GGA-PBEsol run on MgZnO2 (space group P3m1), (11-20) surface, 4.9 Å film finished: γ_surf = 1.26 J m⁻²
PET-OMat-S+D3(BJ) (machine-learned potential) run on Rb2ClI (space group P4/mmm), (110) surface, 14.6 Å film finished: γ_surf = 0.22 J m⁻²
GGA-PBE run on copper (Cu) (space group Fm-3m), (1 1 0) slab, 5.0 Å film (remark: doubtful: it includes the strain energy of another functional's geometry) finished: γ_surf = 1.53 J m⁻²; vs lab value: Cu (Fm-3m): mean surface energy = 1.65 J/m² (solid-vapour)
DFT-LDA run on zinc-blende ZnSe, (1 1 0) slab, 14.2 Å film (remark: doubtful: it includes the strain energy of another functional's geometry) finished: γ_surf = 0.51 J m⁻²; vs lab value: surface energy = 0.6 J/m² ((110) face, fracture energy, fracture experiments)
GGA-PBE run on PtNiSi2 (platinum nickel silicide) (space group Pmn21), (1 0 0) slab, 7.0 Å film (remark: doubtful: it includes the strain energy of another functional's geometry) finished: γ_surf = 1.76 J m⁻²
PET-OMat-S (machine-learned potential) run on In3P2As (space group P3m1), (11-20) slab, 6.3 Å film finished: γ_surf = 0.55 J m⁻²
GGA-PBEsol run on TiTaO4 (space group Cmmm), (010) surface, 10.1 Å film finished: γ_surf = 0.60 J m⁻²
GGA-PBE run on magnesium titanate (MgTiO3) (space group C2/m), (1 0 0) slab, 12.7 Å film finished: γ_surf = 0.25 J m⁻²
PBEsol+D3 run on BaS2 (space group Cmmm), (100) surface, 8.6 Å film (remark: doubtful: it includes the strain energy of another functional's geometry) finished: γ_surf = 0.86 J m⁻²
GGA-PBEsol run on hexagonal zinc telluride (space group P63mc), (11-20) slab, 4.3 Å film finished: γ_surf = 0.27 J m⁻²; vs lab value: ZnTe (F-43m): surface energy = 0.56 J/m² ((110) face, fracture energy, fracture experiments)
r²SCAN run on wurtzite mercury selenide, (11-20) slab, 4.4 Å film finished: γ_surf = 0.13 J m⁻²
GGA-PBEsol run on ordered Hf0.5Zr0.5C (space group R-3m), (11-20) slab, 4.9 Å film finished: γ_surf = 3.79 J m⁻²